{"compound": "CdZn2SSe2", "space_group": "Cm", "system": "+3% uniaxial strain along [100], other dimensions held", "method": "AM05", "computed Eg^dir [eV]": 0.813}
{"compound": "VRhSn", "space_group": "F4̄3m", "method": "r2SCAN", "shear modulus (VRH average) [GPa]": 50.99, "VRH-averaged elastic modulus E [GPa]": 138.5, "elastic stiffness coefficient c11 [GPa]": 230.3, "elastic stiffness coefficient c12 [GPa]": 128.4, "elastic stiffness coefficient c44 [GPa]": 51.04}
{"compound": "InAl4P4Sb", "space_group": "R3m", "system": "on the lattice of InAl4P4As", "method": "LAK", "computed Eg^dir [eV]": 1.488}
{"compound": "CaCuMnGe2", "space_group": "I-4m2", "method": "LDA", "formation energy from the elements [eV per atom]": -0.33}
{"compound": "LiBa₂CuBi₂", "space_group": "P6̄m2", "method": "PBEsol", "shear modulus (VRH average) [GPa]": 25.28, "VRH-averaged elastic modulus E [GPa]": 61.53, "elastic stiffness coefficient c11 [GPa]": 78.28, "elastic stiffness coefficient c12 [GPa]": 20.83, "elastic stiffness coefficient c13 [GPa]": 21.67, "elastic stiffness coefficient c33 [GPa]": 48.92}
{"compound": "SrHfP₂", "space_group": "R3̄m", "method": "PBEsol", "remark": "without LO-TO splitting", "highest phonon wavenumber at q = 0 (without LO–TO splitting) [1/cm]": 326}
{"compound": "Ca2CdZnO4", "space_group": "I-42m", "method": "HSE06", "computed Eg^dir [eV]": 3.311, "hole effective mass (harmonic mean over directions) [m_0]": 2.373}
{"compound": "KNO₂", "space_group": "Imm2", "method": "HSE06", "computed Eg^dir [eV]": 4.667}
{"compound": "Sr₂InO₃F", "space_group": "P4/nmm", "method": "optB86b-vdW", "remark": "doubtful: it includes the strain energy of another functional's geometry", "formation energy from the elements [eV per atom]": -2.75}
{"compound": "TaNbMo", "space_group": "I4/mmm", "method": "r2SCAN", "volume per atom [Å3/atom]": 17.1}
{"compound": "NbInPb", "space_group": "Cmcm", "system": "same cell size and shape as NbInSn", "method": "HSE06", "electronic density of states near the Fermi level (within about 0.2 eV) [states/eV per atom]": 0.241}
{"compound": "VWRhAg", "space_group": "Pmmm", "method": "HSE06", "formation energy from the elements [eV per atom]": 0.24}
{"compound": "NbMn₄Pb", "space_group": "F4̄3m", "method": "PBEsol", "volume per atom [Å3/atom]": 13.4}
{"compound": "Mg₂SiO₄", "space_group": "P3̄m1", "system": "under biaxial strain of +0.5% in the (0001) plane", "experiment": "unstrained Mg2SiO4 (Pnma): thermal conductivity 0.034 W/(cm K) (ceramic, 298 K, sintered, bulk density 2.8 g/cm3); unstrained Mg2SiO4 (forsterite, Pnma): thermal conductivity 5.12 W/(m K) (average over directions), thermal conductivity 0.034 W/(cm K) (ceramic)", "method": "r2SCAN", "lowest q = 0 optical phonon frequency ν_opt (minus sign if imaginary) [1/cm]": 157.2, "orientation-averaged phonon thermal conductivity at 300 K [W/(m·K)]": 8.452, "κph(300 K) perpendicular to the c axis [W/(m·K)]": 5.689, "lattice thermal conductivity κL along c at 300 K [W/(m·K)]": 13.98, "mean phonon thermal conductivity κph at 300 K, excluding phonon-isotope scattering [W/(m·K)]": 8.609}
{"compound": "Ca3S2Te", "space_group": "P-3m1", "method": "SOGGA11-X", "computed Eg^dir [eV]": 4.751}
{"compound": "YAl₂Ga₂", "space_group": "I4/mmm", "method": "MACE-MPA-0 (machine-learned potential)", "remark": "without LO-TO splitting", "highest phonon wavenumber at q = 0 (without LO–TO splitting) [1/cm]": 396}